DFT results

| Formula | Symmetry | Case | Theory | Remark | Result |
|---|---|---|---|---|---|
| Al7BN8 | Cm | Sc on Al's site, an ordered alloy, on the 4b site with 4 N neighbours at a mean 1.90 Å | DD-RSH-CAM | - | distance from the Sc atom to its nearest neighbour, N (charge -2) 2.07 Å; displacement of the Sc atom from the lattice site (charge -2) 0.19 Å; distance from the Sc atom to its nearest neighbour, N (charge -4) 2.07 Å; displacement of the Sc atom from the lattice site (charge -4) 0.18 Å |
| the aqueous cleavage of the Si-O bond of Si(OSiH3)2(OH)-OH (a cluster model of SiO2) by H2F3⁻ | - | 3 further explicit waters, etchant at 1 mol/L, an alternative to the lowest path found, associative path | LC-ωPBE-D3(BJ)/SMD//B3LYP-D4 | this method missed its lab check | Gibbs energy barrier at 25 °C (largest rise from the reactants or any minimum reached first) 60.3 kJ/mol |
| V_W near the a-HfO2/1L-WSe2 interface | - | 3.2 Å from interface 1 on the monolayer WSe2 side, 6-fold Se-coordinated site | r2SCAN+rVV10 | one site in one model; the carrier is trapped on other atoms nearby; not converged with the cell's size; a broken-symmetry spin state; the same calculation in HSE06 missed its lab check | transition level above valence band of monolayer WSe2 (-2/-4) 0.86 eV |
| zinc(II) oxide (ZnO) | - | gold substituting for zinc (AuZn), N↑ − N↓ equivalent to 0 μB at q = +1 and 1 μB at q = 0 | DD-r2SCAN | - | mass-weighted displacement ΔQ between the charge states (+1/0) 7.05 amu^½ Å; largest displacement of an atom between the charge states (+1/0) 0.90 Å |
| a-HfO2 functionalized with OH at 6.7 groups/nm² | - | C atom (bonded to 3 H and N; one of 4 alike) of intact adsorbed SiH2(NMe2)2, θ = 0.84 nm⁻² | HSE06 ΔSCF on r2SCAN+rVV10 geometries | its lab check passed, but had no case like this; one small patch, and a learned potential made the glass | core-level C 1s binding energy (from the vacuum level of the adsorbate-free surface, calibrated to one measured line) 290.18 eV |
| tantalum monocarbide (TaC) | Fm-3m | bromine interstitial (Br_i), Br kicks out one C and occupies its site, HBr and H2 partial pressures of 1 bar each, neglecting compound formation | DFT (r2SCAN) | not checked against measurements; the small cell strains the interstitial, raising its energy | log10 of the solubility in Br atoms per host atom (100 °C) -153.6; log10 of the solubility in Br atoms per host atom (400 °C) -87.3; log10 of the solubility in Br atoms per host atom (800 °C) -56.5 |
| RuCp2 adsorbed on Pt(111), with a quarter layer of O in fcc hollows (2×2) | - | associative (non-dissociative) adsorption at 0.94 nm⁻² | r2SCAN+rVV10 | the program warned about an electronic state; partly dissociated, with a bond stretched by over 18%; a bond of the surface opens | deformation energy of the surface 2.68 eV; deformation energy of the adsorbate 6.13 eV; interaction energy of the deformed adsorbate and surface -10.47 eV; nonlocal dispersion term of the adsorption energy -1.01 eV |
| aluminium nitride (AlN) | - | sodium substituting for aluminum (NaAl), charge -1, spin 1/2, about Cs symmetry, nucleus: N with 3 Al at 1.88 to 1.91 Å and 1 Na at 2.22 Å, with the most spin | r2SCAN on HSE06 geometries | - | quadrupole coupling eQVzz/h of ¹⁴N 4.73 MHz; net spin on the atom (in its Voronoi cell) 0.696 electrons |
| O-terminated TiN(111) (O in all next-layer N positions) with H on one O in three | - | reaction O-H* + SiMe3(NMe2) → O-SiMe3* + HNMe2 (first ligand exchange), cell cross-section 0.93 nm² parallel to the surface | RPBE//r2SCAN+rVV10 | r2SCAN+rVV10 missed its lab check on barriers; a higher saddle may lie on the way; the saddle covers only a later part of the step | activation barrier (largest rise from a minimum to a saddle) 1.92 eV |
| clean In0.5Ga0.5As(110) | - | O atom (bonded to H and C; donating an H bond to O) of intact adsorbed acetylacetone (enol), θ = 0.69 nm⁻² | PBEsol ΔSCF on r2SCAN+rVV10 geometries | its lab check passed, but had no case like this; the alloy is an ordered stand-in; less sure, as electrons probably drifted into a level that the hole pulls down | core-level O 1s binding energy (from the vacuum level of the adsorbate-free surface, calibrated to one measured line) 538.43 eV |
| one S atom on free-standing monolayer 1H-WSe2 with two Se vacancies, one in each face and as close as they can be | - | - | HSE06-D3(BJ) on r2SCAN+rVV10 geometries | r2SCAN+rVV10 missed the one such barrier measured; bonds of the sheet break open; only between two bound sites, not for getting free; assumes that the spin changes freely; leaving the opening costs more; partly strain, at r2SCAN+rVV10's lattice constant | barrier to pass through the sheet from where it lands 1.98 eV |
| rhombohedral lanthanum aluminum oxide | R-3c | nitrogen–nitrogen defect pair (NO–NO), charge 0, atom: Al with 4 O at 1.81 to 1.97 Å and 2 N at 1.86 to 1.89 Å, 1.9 Å from the defect | HSE06 ΔSCF on r2SCAN geometries | such values missed their lab check, which had only other elements | core-level Al 2p binding-energy shift (relative to the perfect crystal) -0.84 eV |
| ruthenium metal (Ru) | P63/mmc | manganese as a solute on the (0001) face, unreconstructed, B-type step (close-packed, triangular microfacet) on the vicinal (01-19) surface, mean terrace width 10.5 Å, alternating A and B steps, one Mn per 8.1 Å of step edge | DFT-PBEsol | the same calculation in r2SCAN+rVV10 missed its lab check | binding energy to the step (from its best terrace site to its best step site, positive if it gathers at steps) 0.15 eV; change in the step energy per length (on moving the Mn from the terrace to the step) -19 meV/Å; log10 of the ratio of its best step site's occupancy to its best terrace site's (dilute Boltzmann estimate at 25 °C) 2.6; log10 of the ratio of its best step site's occupancy to its best terrace site's (dilute Boltzmann estimate at 200 °C) 1.6; log10 of the ratio of its best step site's occupancy to its best terrace site's (dilute Boltzmann estimate at 400 °C) 1.1 |
| amorphous InGaO_x (In/Ga = 1/5) | - | Ga atom (bonded to 4 O; 2.22 Å from the defect) at interstitial H (charge -1; as a hydroxyl; nearest metals Ga at 2.2 Å, Ga at 2.4 Å, In at 2.7 Å, In at 3.0 Å and Ga at 3.2 Å) | LAK on r2SCAN geometries | such values missed their lab check; a learned potential made the glass; metals trap two of the electrons, and in HSE06 such forms are almost never as stable as charge +1; includes a lasting rearrangement of the glass | quadrupole coupling C_Q of ⁷¹Ga -12.5 MHz |
| amorphous mixed oxide of indium, gallium and zinc in the atomic proportions 5:1:3 | - | O atom (bonded to 2 In and 2 Zn; 3.80 Å from the defect) at an O vacancy (charge +2; the missing O was bonded to 3 In and 1 Zn; nearest metals Zn at 2.2 Å, In at 2.4 Å, In at 2.5 Å, In at 2.6 Å and In at 3.0 Å) | LAK on r2SCAN geometries | such values missed their lab check; a learned potential made the glass; the sign means little, as η is near 1 | quadrupole coupling C_Q of ¹⁷O 2.36 MHz |
| CH3O adsorbed on C6H6-precovered Mo(110) with 1.7 C6H6 per nm² | - | 1.75 nm² of surface per periodic cell | rev-vdW-DF2 | - | shortest bond from adsorbate O to surface Mo 2.13 Å; C-H bond length within the adsorbate 1.10 Å; C-O bond length within the adsorbate 1.44 Å |
| entrance-channel complex for gas-phase formation of Cu(SiF2I) from CuI and SiF2 by insertion | - | spin-zero state | ωB97M-V//ωB97X-D3(BJ) | not checked against measurements | enthalpy at 298 K relative to the separated reactants -119.8 kJ/mol |
| NH2/NH-terminated β-Si3N4(0001) with 6.0 NH2 nm⁻² and 6.0 NH nm⁻² | - | C atom (in C8H21N3Ta; bonded to 2 H, N and C; one of 2 alike) of the adsorbed product of the step N-Ta(NtBu)(NEt2)2* + NH3 → N-Ta(NtBu)(NH2)(NEt2)* + HNEt2 (earlier: Ta(NtBu)(NEt2)3 binds at N-H and loses NEt2 as HNEt2), θ = 0.67 nm⁻² | r2SCAN ΔSCF on r2SCAN+rVV10 geometries | not checked against measurements; the product may have lower forms | core-level C 1s binding-energy shift (relative to C bonded to 2 H, N and C in gaseous Ta(NtBu)(NEt2)3, a mean over 6 such atoms) -0.72 eV; initial-state part of the C 1s shift (relative to C bonded to 2 H, N and C in gaseous Ta(NtBu)(NEt2)3, a mean over 6 such atoms) -0.06 eV; final-state (screening) part of the C 1s shift (relative to C bonded to 2 H, N and C in gaseous Ta(NtBu)(NEt2)3, a mean over 6 such atoms) -0.66 eV |
| scission of Si3H8* into SiH3SiH2* and SiH3* on Si-terminated MoSi2 (112) in its tetragonal form, precovered with 1.8 C6H6 per nm² | - | 1.65 nm² of surface per periodic cell | optB88-vdW//rev-vdW-DF2 | the same calculation in rev-vdW-DF2 missed its lab check on clean surfaces' barriers; only an estimate, as no saddle converged | activation barrier from the adsorbed reactant 0.97 eV; energy of the transition state relative to the gas-phase reactant 0.12 eV |
| β-Ga2O3 | C2/m | Fe on Ga's site, charge -1, spin 2, on the Ga site with 6 O at a mean 2.00 Å, about Cs symmetry | hybrid DFT (HSE06) | - | net spin on all the Fe atoms 3.70 electrons; net spin on all the Ga atoms 0.02 electrons; net spin on all the O atoms 0.28 electrons |
| elementary step SiClI3* → SiClI2* + I* on the Si-terminated (210) surface of HfSi (cell with b < c < a) | - | - | harmonic transition-state theory on rev-vdW-DF2 | this method missed its lab check on barriers; it probably has a faster way to split | log10 of the backward rate constant in s⁻¹ (300 °C, per site at unit coverages) 7.0; log10 of the reaction probability per collision from the gas (300 °C) 0.0 |
| a Ge dangling bond (backed by three O) near the interface of GeO2 on Ge(001) | - | 3.7 Å into the amorphous GeO2 from interface 2, total charge 0, reaction: Ge• + H2O → Ge-OH + H | r2SCAN+rVV10 | one path at one site in one model; the released atom ends up bonded, not free; the reactants have a lower arrangement; not checked against measurements | forward barrier 1.64 eV; reaction energy (final less initial state) 0.08 eV |
| indium(III) nitride (InN) | - | silicon substituting for indium (SiIn), net charge +1 per defect, number density 1 x 10^20/cm^3, scattering by free charge carriers excluded | r2SCAN + T-matrix and Boltzmann transport | this method missed its lab check on dopants that give free carriers; the defect's scattering is probably a little low | mean phonon-defect scattering rate from the force-constant change alone (0.5 THz) 0.013 ns⁻¹; mean phonon-defect scattering rate from the force-constant change alone (1 THz) 0.20 ns⁻¹; mean phonon-defect scattering rate from the force-constant change alone (1.5 THz) 1.1 ns⁻¹; mean phonon-defect scattering rate from the force-constant change alone (2 THz) 4.4 ns⁻¹; mean phonon-defect scattering rate from the force-constant change alone (3 THz) 35 ns⁻¹; mean phonon-defect scattering rate from the force-constant change alone (4 THz) 55 ns⁻¹ |
| 2H-phase MoSe2 (P63/mmc) with 4.17% Os-for-Mo substitution (dopant concentration 6.7×10²⁰ cm⁻³) | - | bulk layered host, neutral dopants in periodic supercell geometry, lattice held at undoped r2SCAN+rVV10 values, site sym. mm2, w/o SOC | HSE06 on r2SCAN+rVV10 geometries | not checked against measurements; another form is close in energy, and other methods may prefer it | shift of the valence band edge on doping (aligned at the host's cores) -0.080 eV; spectral weight kept by the valence band edge 86 %; share of the valence band edge on Os 4.6 %; shift of the conduction band edge on doping (aligned at the host's cores) -0.053 eV; spectral weight kept by the conduction band edge 80 %; share of the conduction band edge on Os 7.4 % |
| gas-phase reaction Cr(CO)5(CNMe) → Cr(CO)4(CNMe) + CO | - | CNMe: methyl isocyanide | a collision-limit estimate on PBE0-D3(BJ) | not checked against measurements | log10 of an upper bound on the high-pressure rate constant in s⁻¹ (200 °C) -1.4; log10 of an upper bound on the high-pressure rate constant in s⁻¹ (300 °C) 2.1; log10 of an upper bound on the high-pressure rate constant in s⁻¹ (400 °C) 4.6 |
| Al3Lu | Pm-3m | added Cl atom, having taken the site of one Al, which it pushed off | DFT (r2SCAN) | not checked against measurements; a host atom left its site as it relaxed; may not be converged with the cell's size | formation energy relative to that of Cl's most stable site (extreme Al-rich limit, where a native defect costs no energy) 1.38 eV; formation energy relative to that of Cl's most stable site (extreme Lu-rich limit, where a native defect costs no energy) 1.79 eV; formation energy relative to that of Cl's most stable site (chemical potentials midway between their two extremes) 1.29 eV |
| V_O near the interface of amorphous HfO2 deposited on monolayer WS2 | - | a-HfO2 side, 4.3 Å from interface 2, site with 4 Hf nearest neighbors | HISS | one site in one model; includes a wider rearrangement of the stack; not converged with the cell's size; a lower structure may be missing; the same calculation in HSE06 missed its lab check | effective correlation energy U (charge +1) -0.42 eV |
| bare tetragonal SrTiO3(001), SrO-ended | - | ordered monolayer of C6H6O (R-OH → RO* + H*, R = phenyl, H* on a surface anion), surface density 2.2 molecules per nm², 2 in each cell | rev-vdW-DF2 | this kind of calculation missed its lab check; such tilts were far too large | mean tilt of the tails from the surface normal 63 degrees |
| clean C54-TiSi2(001) | - | surface Ti atom (bonded to 7 Si, and to N and Ti of the adsorbate; 0.2 Å above the adsorbate-free surface's top heavy atom) beside reacted Ti(NEtMe)4 (split into C9H24N3Ti (on Si and Ti) and C3H8N (on Ti)), θ = 0.64 nm⁻² | PBEsol ΔSCF on r2SCAN+rVV10 geometries | its lab check passed, but had no case like this; the thin slab distorts; the surface is metastable, as it has a lower form; other products may be lower | core-level Ti 2p3/2 binding-energy shift (relative to the substrate's own line) 0.78 eV |
| fcc Al Σ3(112)[1-10] symmetrical tilt grain boundary with F solute | - | replacing Al at the most open boundary site, coverage of one solute atom per 0.78 nm² | DFT (r2SCAN) | this method missed its lab check; the solute relaxes over 1 Å off that site | segregation energy from its most stable form, off the lattice sites beside an empty Al site, in bulk Al (negative if bound) -0.40 eV |
| SiO2 on InGaZnO4 (both amorphous) | - | O atom (bonded to 1 H at 0.97 Å, 1 Ga at 1.89 Å and 1 In at 2.22 Å; bonded to the added H; 6.3 Å into the amorphous InGaZnO4 from the interface) at C on O's site with added H (charge +7; 4.5 Å into the amorphous InGaZnO4 from the interface) in a stack | PBEsol ΔSCF on HSE06 geometries | atoms' shifts narrowly missed their lab check; one small model of the interface; includes a wider rearrangement of the stack; an unsure alignment; atoms move off their sites | core-level O 1s binding-energy shift (relative to the mean line inside the amorphous InGaZnO4 without the defect) 1.73 eV; initial-state part of the O 1s shift (relative to the mean line inside the amorphous InGaZnO4 without the defect) 0.97 eV; final-state (screening) part of the O 1s shift (relative to the mean line inside the amorphous InGaZnO4 without the defect) 0.76 eV |
| monoclinic zirconium oxide | - | fluorine–niobium defect pair (FO–NbZr), charge +1, spin 1/2, on the O site with 3 Zr at a mean 2.09 Å, about C1 symmetry, nucleus: O with 1 Nb at 1.99 Å and 2 Zr at 2.11 to 2.18 Å, 1.99 Å from the atom with the most spin | hybrid DFT (HSE06) | - | principal ¹⁷O hyperfine value (smallest in size) -1.64 MHz; principal ¹⁷O hyperfine value (middle in size) 5.11 MHz; principal ¹⁷O hyperfine value (largest in size) 5.83 MHz; core-polarization part of the isotropic ¹⁷O hyperfine coupling 0.11 MHz |